r²SCAN predicts that tetragonal VNaK2OF5 in I4mm has an E_f of -3.11 eV/atom.
r²SCAN+U+rVV10 predicts that Mn(BF4)F in I-4 has an E_f of -3.02 eV/atom.
vdW-DF3-opt2 gives tetragonal GaLiS2 in P-4m2 an E_f of -1.06 eV/atom.
r²SCAN+rVV10 predicts that cubic TiCu3CsS4 in P-43m has an E_f of -0.76 eV/atom.